V_P near the interface of pseudomorphic In0.5Ga0.5P on GaAs(001), 3.5 Å into the In0.5Ga0.5P from interface 1, at a site bonded to 2 Ga + 2 In, Fermi level at the VBM of GaAs, against black P by HISS (remark: one site in one model; not checked against measurements) -> E_form(q = +1) 2.35 eV, E_form(q = 0) 3.40 eV, E_form(q = -1) 4.60 eV
Pd at the Mo(110)/TiN(001) coincidence interface, 1 solute per 0.84 nm², 12:10 surface unit cell match, twist angle 26.2°, TiN strain -1.9% and -4.1% by RPBE (remark: the same calculation in r2SCAN missed its lab check; an idealized interface, with no sites tried inside the TiN; the fracture surfaces are metastable) -> Rice-Wang change in cleavage work per impurity atom (negative when embrittling), impurity left on the Mo side of the cleaved interface -0.68 eV
hydroxylated (111) surface of bixbyite-type Y2O3 with a bridging OH coverage of 3.1 nm⁻², C atom (in C6H18N3Ti; bonded to 3 H and N; one of 6 alike) of the adsorbed product of the step O-H* + Ti(NMe2)4 → O-Ti(NMe2)3* + HNMe2, adsorbed at a surface density of 0.52 × 10¹⁴ per cm² by r²SCAN on r²SCAN+rVV10 geometries (remark: the product may have lower forms) -> Q_Bader of C (ground state) 0.33 e, Bader atomic charge q(C) in the core-hole final state, hole charge counted -0.79 e, change in adsorbate Bader electron population from the ground state to the core-hole state (overestimates electron transfer) 0.15, spread of the C 1s initial-state shifts across like atoms (highest minus lowest) 0.76 eV
cubic ordered In0.25Al0.75P in P-43m, C_i, ordered alloy, at the chemical-potential limit that minimizes the defect formation energy, μ_C = 0 eV referenced to the element by r²SCAN with HSE06 band edges (remark: a lower state may be missing; not checked against measurements) -> energy of formation for net charge +2 with the electron chemical potential at the VBM 2.68 eV, energy of formation for net charge +1 with the electron chemical potential at the VBM 2.92 eV, energy of formation for net charge 0 with the electron chemical potential at the VBM 4.35 eV, energy of formation for net charge -1 with the electron chemical potential at the VBM 5.99 eV, energy of formation for net charge -2 with the electron chemical potential at the VBM 8.54 eV, formation energy (E_F = E_g/2) 4.12 eV